## CsRbSiTe2Se (C2/m)
r2SCAN+rVV10 results
Cs 5p PDOS per atom integrated over occupied states: 6.0
mean energy of the filled cesium 5p states measured from the valence band edge: -8.17 eV
Rb 4p PDOS per atom integrated over occupied states: 6.0
mean energy of the filled rubidium 4p states measured from the valence band edge: -10.82 eV
Si 3p PDOS per atom integrated over occupied states: 2.4
Te 5s PDOS per atom integrated over occupied states: 1.8

## Pd8AsP2 (C2/m)
r2SCAN results
P 3p PDOS per atom integrated over occupied states: 3.4
EF-referenced center of mass of the occupied P 3p partial DOS: -5.49 eV

## V3NiRh4 (Pmma)
r2SCAN results
V 3d PDOS per atom integrated over occupied states: 3.8
EF-referenced center of mass of the occupied V 3d partial DOS: -2.10 eV
Ni 3d PDOS per atom integrated over occupied states: 8.8
EF-referenced center of mass of the occupied Ni 3d partial DOS: -1.93 eV
Rh 4d PDOS per atom integrated over occupied states: 8.3
EF-referenced center of mass of the occupied Rh 4d partial DOS: -3.21 eV

## CrCo2InC (P4/mmm)
r2SCAN results
In 5p PDOS per atom integrated over occupied states: 2.4
EF-referenced center of mass of the occupied In 5p partial DOS: -3.77 eV
C 2p PDOS per atom integrated over occupied states: 3.4
EF-referenced center of mass of the occupied C 2p partial DOS: -5.28 eV

## CaPt2AlSi (I-4m2)
r2SCAN results
Pt 5d PDOS per atom integrated over occupied states: 9.1
EF-referenced center of mass of the occupied Pt 5d partial DOS: -4.15 eV
Al 3p PDOS per atom integrated over occupied states: 2.2
EF-referenced center of mass of the occupied Al 3p partial DOS: -4.23 eV
Si 3p PDOS per atom integrated over occupied states: 2.9
EF-referenced center of mass of the occupied Si 3p partial DOS: -4.32 eV

## TaV (P63/mmc)
r2SCAN results
Ta 5d PDOS per atom integrated over occupied states: 4.1
EF-referenced center of mass of the occupied Ta 5d partial DOS: -1.67 eV
V 3d PDOS per atom integrated over occupied states: 3.9
EF-referenced center of mass of the occupied V 3d partial DOS: -1.34 eV

## Y2CrPt4Ge3 (P-4m2)
r2SCAN results
Ge 4s PDOS per atom integrated over occupied states: 1.4
EF-referenced center of mass of the occupied Ge 4s partial DOS: -9.62 eV
Ge 4p PDOS per atom integrated over occupied states: 3.0
EF-referenced center of mass of the occupied Ge 4p partial DOS: -4.09 eV

## La4AlSn3 (Pmm2)
r2SCAN results
La 5d PDOS per atom integrated over occupied states: 2.1
EF-referenced center of mass of the occupied La 5d partial DOS: -1.57 eV
La 4f PDOS per atom integrated over occupied states: 0.1
EF-referenced center of mass of the occupied La 4f partial DOS: -1.36 eV
Al 3p PDOS per atom integrated over occupied states: 2.1
EF-referenced center of mass of the occupied Al 3p partial DOS: -1.58 eV

## Ti5NbIn4 (P4/mmm)
r2SCAN results
In 5p PDOS per atom integrated over occupied states: 2.4
EF-referenced center of mass of the occupied In 5p partial DOS: -2.91 eV

## C22H24N2O6S (P1)
r2SCAN+rVV10 results
C 2p PDOS per atom integrated over occupied states: 2.9
mean energy of the filled carbon 2p states measured from the valence band edge: -4.36 eV
H 1s PDOS per atom integrated over occupied states: 0.7
mean energy of the filled hydrogen 1s states measured from the valence band edge: -5.01 eV
O 2p PDOS per atom integrated over occupied states: 4.5
mean energy of the filled oxygen 2p states measured from the valence band edge: -3.36 eV

## La4Rh3Pd (Pmm2)
r2SCAN results
Pd 4d PDOS per atom integrated over occupied states: 9.2
EF-referenced center of mass of the occupied Pd 4d partial DOS: -3.54 eV

## SrPd3Ga2 (P6/mmm)
r2SCAN results
Pd 4d PDOS per atom integrated over occupied states: 9.4
EF-referenced center of mass of the occupied Pd 4d partial DOS: -3.44 eV
Ga 4s PDOS per atom integrated over occupied states: 1.3
EF-referenced center of mass of the occupied Ga 4s partial DOS: -6.89 eV
Ga 4p PDOS per atom integrated over occupied states: 2.3
EF-referenced center of mass of the occupied Ga 4p partial DOS: -3.22 eV